Simulation summary

gaseous SiEt(NMe2)3⁺, doublet, cation of: tris(dimethylamino)(ethyl)silane by ωB97X-D3(BJ) -> ∠(N–Si–N)_max 110 degrees